Task: estimate the mBEEF result for LiScNiGe (F-43m).
Answer: hole mass (harmonic mean over directions) 0.340 m_e

Task: estimate the WC result for MgHgS₂ (P4̄m2).
Answer: computed smallest direct gap 1.009 eV